Computed values

Calculations on the reaction Si2H6(g) → SiH3* + SiH3* (dissociative adsorption; SiH3 goes to the Ga atom and SiH3 to the As atom) at the two atoms of one dimer (bare Ga and bare As) on (001)-oriented GaAs with a clean c(4×4)α surface (dimer located midway along its block, lateral cell area 1.28 nm²) with HSE06-D3(BJ)//r2SCAN+rVV10 (remark: r2SCAN+rVV10 missed its lab check on barriers) yield an activation barrier from the adsorbed state of 1.30 eV, a transition state energy with respect to the isolated reactants of 0.54 eV, an activation energy of the reverse reaction of 1.69 eV and an overall kinetic barrier (largest cumulative energy climb between any state and a later one) of 1.30 eV. Calculations on the reaction O-AlMe(OiPr)* + N2H4 → O-Al(OiPr)(NHNH2)* + CH4 (co-reactant's ligand exchange; following O-H* + AlMe2(OiPr) → O-AlMe(OiPr)* + CH4; the grafted Al is bonded to one O and one OH of the surface) on α-cristobalite SiO2(101) with 4.9 single silanols per nm² (1.63 nm² cell) with rev-vdW-DF2//r2SCAN+rVV10 (remark: r2SCAN+rVV10 missed its lab check on barriers) yield an Ea (from the adsorbed state) of 1.44 eV, an ETS relative to the separated reactants of 0.52 eV and a reverse barrier from the adsorbed products of 1.31 eV. With rev-vdW-DF2//r2SCAN+rVV10, we obtain for the reaction CoCp(CO)2 → Co(C5H5)(CO)* + CO* (dissociative adsorption) on clean Ag(111) (cell cross-section 1.15 nm² parallel to the surface) (remark: r2SCAN+rVV10 missed its lab check on barriers) an activation barrier from the adsorbed state of 0.84 eV, a transition state energy with respect to the isolated reactants of 0.32 eV, an activation energy of the reverse reaction of 0.19 eV and an overall kinetic barrier (largest cumulative energy climb between any state and a later one) of 0.84 eV. With rev-vdW-DF2//r2SCAN+rVV10, we obtain for the etch step (*NH)(*O)SiF2 + HF(g) → (*NH)SiF3 + *OH (HF breaking the Si-O back bond, with a neighbouring group of the surface as the proton's relay; once the site has reacted with 1 HF) on amorphous Si2N2O surface with 1.7 NH2/nm², 3.4 OH/nm² and 3.4 NH/nm² (the Si whose 1.62 Å bond is severed, initially bonded to F (1.58, 1.60 Å), O (1.62 Å) and N (1.68 Å), simulation cell of 1.18 nm²) (remark: r2SCAN+rVV10 missed its lab check on barriers; a higher saddle may lie on the way; its edge-sharing tetrahedra may be unusually reactive; one patch of a glass that a learned potential made; one site of one small amorphous model; the surface is metastable, as it has a lower form) an energy barrier from the adsorbed reactants to the transition state of 1.10 eV, a barrier height relative to the separated reactants of 0.11 eV and a back-reaction barrier from an intermediate of 0.84 eV. With r2SCAN+rVV10, we obtain for the reaction O-Zr(C5H5)(NMe2)2* + H2O → O-Zr(C5H5)(NMe2)(OH)* + HNMe2 (co-reactant's ligand exchange; following O-H* + ZrCp(NMe2)3 → O-Zr(C5H5)(NMe2)2* + HNMe2; the grafted Zr is bonded to two O of the surface) on amorphous InGaZnO4 with 6.9 OH/nm² (cell cross-section 1.16 nm² parallel to the surface) (remark: this method missed its lab check on barriers; a higher saddle may lie on the way; a lower path may exist; one patch of a glass that a learned potential made; the saddle may be that of another motion) an activation barrier from the adsorbed state of 0.83 eV, a transition state energy with respect to the isolated reactants of -0.16 eV and a reverse barrier from the adsorbed products of 0.99 eV. Calculations on the reaction AlMe3 → AlMe2* + Me* (dissociative adsorption) on (110)-oriented W surface carrying 50% of a monolayer of O in threefold hollows with 2×1 ordering (cell cross-section 1.13 nm² parallel to the surface) with r2SCAN+rVV10 (remark: this method missed its lab check on barriers; no saddle was found; the barrier from the intact adsorbed state is unknown) yield an activation energy relative to the initial point of the path of 0.00 eV. Calculations on the etch step (*C)3Si• + CH3Cl(g) → (*C)3SiCl + CH3(g) (the dangling bond taking Cl from CH3Cl) on 4H-SiC(0001):H (1 H per top Si) (computational cell spanning 0.98 nm² in the surface plane) with HSE06-D3(BJ)//r2SCAN+rVV10 with a CCSD(T) cluster correction (remark: this method missed its lab check on barriers; on the hexagonally stacked one of this polytype's two terraces; semilocal DFT tends to lower or remove radicals' barriers) yield an energy barrier from the adsorbed reactants to the transition state of 0.25 eV, a barrier height relative to the separated reactants of 0.05 eV, a reverse barrier from the adsorbed products of 1.46 eV and an overall activation barrier including desorption (largest uphill energy difference from any state to a later one) of 0.25 eV. With rev-vdW-DF2//r2SCAN+rVV10, we obtain for the reaction O-AlBr2* + H2O → O-AlBr(OH)* + HBr (co-reactant's ligand exchange; following O-H* + AlBr3 → O-AlBr2* + HBr; the grafted Al is bonded to one O and two OH of the surface) on OH-terminated α-Al2O3(0001) with a bridging-OH coverage of 15.3 per nm² (cell cross-section 1.37 nm² parallel to the surface) (remark: r2SCAN+rVV10 missed its lab check on barriers; a lower path may exist; the saddle may be that of another motion) an activation barrier from the adsorbed state of 0.49 eV, a transition state energy with respect to the isolated reactants of -0.20 eV and a reverse barrier (from the adsorbed state) of 0.28 eV. Calculations on the reaction O-H* + O-InMe2* → (O)2InMe* + CH4 (later ligand exchange; following O-H* + InMe3 → O-InMe2* + CH4; the grafted In is bonded to one O and one OH of the surface) on hydroxylated wurtzite ZnO(0001) (5.6 bridging OH nm⁻²) (cell cross-section 1.08 nm² parallel to the surface) with HSE06-D3(BJ)//r2SCAN+rVV10 (remark: r2SCAN+rVV10 missed its lab check on barriers; may be largely strain; the polar slab has an unscreened field) yield a barrier height with respect to an intermediate of 1.04 eV and a reverse activation barrier with an intermediate as starting state of 0.80 eV. Calculations on the etch step (*Si)GeF3 → *SiF + GeF2(g) (GeF2 leaving) on (111)-oriented silicon in which every top surface atom carries one H atom (computational cell spanning 1.15 nm² in the surface plane) with rev-vdW-DF2//r2SCAN+rVV10 (remark: r2SCAN+rVV10 missed its lab check on barriers) yield an activation energy of 0.92 eV. Calculations on the etch step (*Ge)2SiCl2 + Cl(g) → (*Ge)SiCl3 + *Ge• (Cl• breaking the Si-Ge back bond, from the Si side; once the site has reacted with 1 Cl2) on Si0.5Ge0.5(100) 2×1 with a single Cl bonded to each dimer atom (initial Si site coordination: 2 Cl at 2.03/2.09 Å + 2 Ge at 2.37/2.43 Å, A_cell = 1.22 nm²) with RPBE//r2SCAN+rVV10 (remark: r2SCAN+rVV10 missed its lab check on barriers; a higher saddle may lie on the way; includes the strain of a crowded layer; one random arrangement of the alloy; semilocal DFT tends to lower or remove radicals' barriers; the path was followed in a higher electronic state; the saddle covers only a later part of the step; the saddle may be that of another motion) yield an intrinsic activation energy (relative to the adsorbed reactant) of 0.16 eV. With HSE06-D3(BJ)//r2SCAN+rVV10 with a ωB97M-V cluster correction, we obtain for the reaction Si2H6(g) → SiH3* + SiH3* (dissociative adsorption; SiH3 goes to the Ge atom and SiH3 to the Sn atom) at neighbouring atoms of two dimers in one row (bare Ge and bare Sn) on 2×1-reconstructed Ge(001), otherwise H-terminated (cell cross-section 2.56 nm² parallel to the surface) (remark: r2SCAN+rVV10 missed its lab check on barriers; a lower path may exist) an activation barrier from the adsorbed state of 0.96 eV, a transition state energy with respect to the isolated reactants of 0.37 eV, an activation energy of the reverse reaction of 2.59 eV and an overall kinetic barrier (largest cumulative energy climb between any state and a later one) of 0.96 eV. With rev-vdW-DF2//r2SCAN+rVV10, we obtain for the reaction N-H* + Si(nPr)Cl3 → N-Si(nPr)Cl2* + HCl (first ligand exchange) on β-Si3N4 (0001) surface with NH2 and NH densities of 6.0 and 6.0 nm⁻², respectively (cell cross-section 1.50 nm² parallel to the surface) (remark: r2SCAN+rVV10 missed its lab check on barriers) an activation barrier, largest rise from a minimum to a saddle of 0.57 eV and a transition state energy with respect to the isolated reactants of 0.10 eV. Calculations on the reaction AsH2C(CH3)3(g) → AsHC(CH3)3* + H* (dissociative adsorption) at two atoms of one trimer (bare As and bare As) on clean InAs (111)B substrate with the (2×2) surface structure (cell cross-section 1.92 nm² parallel to the surface) with ωB97M-V//r2SCAN+rVV10 (remark: r2SCAN+rVV10 missed its lab check on barriers) yield an activation barrier from the adsorbed state of 2.38 eV, a transition state energy with respect to the isolated reactants of 1.84 eV, an activation energy of the reverse reaction of 2.32 eV and an overall kinetic barrier (largest cumulative energy climb between any state and a later one) of 2.38 eV. Calculations on the reaction H2S(g) → SH* + H* (dissociative adsorption; SH goes to the Al atom and H to the Sb atom) at two bonded surface atoms (bare Al and bare Sb) on adsorbate-free AlSb(110) (cell cross-section 1.61 nm² parallel to the surface) with RPBE//r2SCAN+rVV10 (remark: r2SCAN+rVV10 missed its lab check on barriers) yield an activation barrier from the adsorbed state of 0.76 eV, a transition state energy with respect to the isolated reactants of 0.32 eV and an activation energy of the reverse reaction of 0.62 eV. Calculations on the reaction AsH3(g) → AsH2* + H* (dissociative adsorption; AsH2 goes to the Ga atom and H to the As atom) at two bonded surface atoms (bare Ga and bare As) on clean In0.5Ga0.5As(110) (1.46 nm² cell) with HSE06-D3(BJ)//r2SCAN+rVV10 (remark: r2SCAN+rVV10 missed its lab check on barriers; one random arrangement of the alloy) yield an activation barrier from the adsorbed state of 1.20 eV, a transition state energy with respect to the isolated reactants of 0.43 eV and an activation energy of the reverse reaction of 0.84 eV. With HSE06-D3(BJ)//r2SCAN+rVV10, we obtain for the ligand transfer F* + HCOOH → HCOO* + HF, which hands HCOO to a top Hf atom (originally bonded to 6 F) on non-crystalline HfF4 (simulation cell with a 1.39 nm² cross-section parallel to the surface) (remark: r2SCAN+rVV10 missed its lab check on barriers; a lower path may exist; one site of one small amorphous model) an intrinsic activation energy (relative to the adsorbed reactant) of 1.92 eV, a TS energy relative to separated reactants of 0.42 eV and a reverse barrier from the adsorbed products of 0.94 eV. With RPBE//r2SCAN+rVV10, we obtain for the ligand transfer F* + AlCl2(CH3) → Cl* + AlFCl(CH3), which hands Cl to a top Li atom (originally bonded to 5 F) on LiF(100) (1.18 nm² cell) (remark: r2SCAN+rVV10 missed its lab check on barriers; a higher saddle may lie on the way; a lower path may exist) an intrinsic activation energy (relative to the adsorbed reactant) of 1.05 eV, a TS energy relative to separated reactants of 0.32 eV, a reverse barrier from the adsorbed products of 0.77 eV and a maximum energy climb along the path through desorption, from any state to a later one of 1.05 eV. With RPBE//r2SCAN+rVV10, we obtain for the reaction O-H* + Ti(OiPr)4 → O-Ti(OiPr)3* + iPrOH (first ligand exchange) on hydroxylated monoclinic-phase HfO2(-111) slab with 2.3 on-top OH, 2.3 bridging OH and 2.3 H2O per nm² (cell cross-section 1.31 nm² parallel to the surface) (remark: r2SCAN+rVV10 missed its lab check on barriers; a higher saddle may lie on the way) an activation barrier from the adsorbed state of 0.26 eV, a transition state energy with respect to the isolated reactants of 1.73 eV and a reverse barrier from the adsorbed products of 0.29 eV. With r2SCAN on r2SCAN+rVV10 geometries, we obtain for the reaction As-As + H2 → As-H + H-As of one molecule with one As-As bond in amorphous As2Se3 (at the bond with the lowest transition state found) (remark: barely checked against measurements; a learned potential made the glass; probably about 0.2 eV too low, to judge by coupled cluster on molecules) an energy barrier relative to the most stable pre-reaction complex at the bond of 1.65 eV. Calculations on the reaction OH* + MeSO3H → O3SMe* + H2O (surface group's replacement) on hydroxylated anatase TiO2(001) surface with a terminal OH density of 4.7 nm⁻² (cell cross-section 1.28 nm² parallel to the surface) with ωB97M-V//r2SCAN+rVV10 (remark: not checked against measurements; a higher saddle may lie on the way; the saddle covers only a later part of the step) yield an activation energy relative to the initial point of the path of 0.15 eV, a transition state energy with respect to the isolated reactants of -1.28 eV and an overall barrier height, largest energy difference between any state and a later, higher one, counting desorption of 0.81 eV. With r2SCAN+rVV10, we obtain for the reaction CH3* → CH2* + H* (decomposition of an adsorbed fragment; the group's H moves to a surface Ge atom that is three or more bonds from its site) at the two atoms of one dimer (Ge-CH3 and Ge-H) on Ge(001)-(2×1), bare except at the reaction site (cell cross-section 2.56 nm² parallel to the surface) (remark: this method missed its lab check on barriers; a lower path may exist; may be too high, as neighbouring dimers tilt alike at a saddle) an activation energy of 2.93 eV. With r2SCAN+rVV10, we obtain for the ligand transfer F* + SiCl3(CH3) → Cl* + SiFCl2(CH3), which hands Cl to a top Ga atom (originally bonded to 5 F) on GaF3(01-12) slab at its fivefold-coordinated site (simulation cell with a 2.01 nm² cross-section parallel to the surface) (remark: this method missed its lab check on barriers) an intrinsic activation energy (relative to the adsorbed reactant) of 0.41 eV, a TS energy relative to separated reactants of -0.50 eV and a reverse barrier from the adsorbed products of 0.98 eV. Calculations on the ligand transfer F* + Zn(CH3)2 → CH3* + ZnF(CH3), which hands CH3 to the added Al atom (originally bonded to 5 F) on defective α-AlF3(01-12) surface with one AlF3 added as an ad-unit (simulation cell with a 1.92 nm² cross-section parallel to the surface) with ωB97M-V//r2SCAN+rVV10 (remark: r2SCAN+rVV10 missed its lab check on barriers) yield an intrinsic activation energy (relative to the adsorbed reactant) of 1.38 eV, a TS energy relative to separated reactants of 0.42 eV and a reverse barrier from the adsorbed products of 1.30 eV. With rev-vdW-DF2//r2SCAN+rVV10, we obtain for the reaction NH3 → NH2* + H* (dissociative adsorption) on adsorbate-free RuO2(110) (cell cross-section 1.18 nm² parallel to the surface) (remark: r2SCAN+rVV10 missed its lab check on barriers; its electronic state is in doubt; r2SCAN+rVV10's magnetism here may be an artefact) an activation barrier from the adsorbed state of 0.56 eV, a transition state energy with respect to the isolated reactants of -1.25 eV and an activation energy of the reverse reaction of 0.02 eV. With r2SCAN+rVV10, we obtain for the etch step ClF3(g) → Cl (on 2 Mo) + 3 F (each on 1 Mo) (ClF3 breaking its Cl-F bond) on bare β-Mo2N(001) (1.44 nm² cell) (remark: not checked against measurements; no saddle was found; r2SCAN+rVV10's magnetism here may be an artefact; the surface is metastable, as it has a lower form) a forward activation energy, relative to the initial state (IS) of 0.00 eV. With HSE06-D3(BJ)//r2SCAN+rVV10 with a ωB97M-V cluster correction, we obtain for the reaction H(g) + NH2* → NH* + H2(g) (abstraction by a radical) at a surface C atom on otherwise hydrogen-terminated diamond(110) (H on an adjacent C, 1.07 nm² surface cell) (remark: r2SCAN+rVV10 missed its lab check on barriers) an activation barrier from the adsorbed state of 0.25 eV, a transition state energy with respect to the isolated reactants of 0.31 eV, a reverse barrier from the adsorbed products of 0.70 eV and an overall barrier height, largest energy difference between any state and a later, higher one, counting desorption of 0.31 eV. With HSE06-D3(BJ)//r2SCAN+rVV10, we obtain for the etch step *Ga + *OH + HF(g) + HF(g) → *Ga-F + HF(g) + H2O(g) (HF turning OH into H2O, with a second HF as the proton's relay) on GaN(0001) surface with 3/4 ML OH and 1/4 ML H2O atop the surface Ga atoms (simulation cell with a 1.05 nm² cross-section parallel to the surface) (remark: not checked against measurements; a higher saddle may lie on the way; the polar slab has an unscreened field; the saddle covers only a later part of the step; the saddle may be that of another motion; the surface is metastable, as it has a lower form) a barrier height above an intermediate of 0.49 eV, a TS energy relative to separated reactants of -1.00 eV and a maximum energy climb along the path through desorption, from any state to a later one of 1.24 eV. Calculations on the reaction W-O + NH3 → W-NH2 + H-O of one molecule with one W-O bond in non-crystalline WO3 (at the bond with the lowest TS energy found) with r2SCAN+rVV10 (remark: barely checked against measurements; a learned potential made the glass; its cells are open ones, with large voids; probably about 0.2 eV too low, to judge by coupled cluster on molecules; the search is unsure in glasses with a metal) yield an energy barrier relative to the most stable pre-reaction complex at the bond of 1.15 eV. With RPBE//r2SCAN+rVV10, we obtain for the reaction NH3(g) + CH3* → NH2* + CH4(g) (exchange with a surface group; the molecule's H atom bonds to the surface group's C atom, and the rest of the molecule stays on the surface) at a surface Sc atom next to N on otherwise clean GaN(10-10) surface (H on an adjacent N, 1.32 nm² surface cell) (remark: not checked against measurements) an activation barrier from the adsorbed state of 0.43 eV, a transition state energy with respect to the isolated reactants of -0.64 eV and a reverse barrier from the adsorbed products of 1.10 eV. Calculations on the reaction O-H* + Ti(NMe2)4 → O-Ti(NMe2)3* + HNMe2 (first ligand exchange) on hydroxylated Y2O3 (bixbyite) (111), 3.1 bridging OH/nm^2 (cell cross-section 1.94 nm² parallel to the surface) with ωB97M-V//r2SCAN+rVV10 (remark: r2SCAN+rVV10 missed its lab check on barriers; a higher saddle may lie on the way; other bonds change too) yield an activation barrier from the adsorbed state of 1.32 eV and an overall barrier height, largest energy difference between any state and a later, higher one, counting desorption of 1.32 eV. With r2SCAN+rVV10, we obtain for the reaction N2H4(g) → NH2* + NH2* (dissociative adsorption; NH2 goes to the In rest atom and NH2 to the In adatom) at an adatom and the nearest rest atom (bare In and bare In) on clean InN(0001)-2×2 with In adatoms (1.30 nm² cell) (remark: this method missed its lab check on barriers; a structure isn't fully relaxed) an activation barrier from the adsorbed state of 1.06 eV, a transition state energy with respect to the isolated reactants of -0.85 eV and an activation energy of the reverse reaction of 2.89 eV.